We ran HSE06 on a Se_Zn center in Mg3ZnSe4 (magnesium zinc selenide) (P-43m) and found that its trap level Et − Ev (-/2-) is 2.30 eV and its trap depth Ec − Et (-/2-) is 0.95 eV.
When Al7S10 (aluminum sulfide) (R32) is calculated with r²SCAN, the closest Al–S contact distance is 2.19 Å.
We ran r²SCAN on the (001) surface of DyCuAs2 (P4/nmm) (ending in half a plane of As over Dy) and found that its work function Φ is 5.12 eV.
We ran r²SCAN+rVV10 with HSE06 band edges on an O_S center in orthorhombic Sb2S3 (Wyckoff 4c, x = 0.2, y = 0.25, z = 0.31) (remark: further charges may be stable) and found that its full width at half maximum of the emission band at room temperature for hole capture at charge -2 is 0.35 eV.
We ran HSE06 on C_O–K_i in α-quartz SiO2 (remark: shallow levels aren't counted) and found that its minimum stable charge is -1 e.
When He migration by the interstitial mechanism in Si2N2O (Cmc21) (orthorhombic, charge 0) is calculated with r²SCAN, the barrier to migration in the [0 0 1] direction is 0.23 eV and the upper-bound migration barrier for 2D percolation within the (1 0 0) plane is 2.15 eV.
When K on Ba's site in Ba2InSbO6 (Fm-3m) is calculated with r²SCAN with HSE06 band edges (remark: further charges may be stable), the emission linewidth at room temperature for electron capture by the 0 charge state is 0.57 eV.
We ran r²SCAN on YTaN2 (yttrium tantalum nitride) (Pnma) and found that its closest Ta–N contact distance is 2.02 Å and its closest Y–N contact distance is 2.42 Å.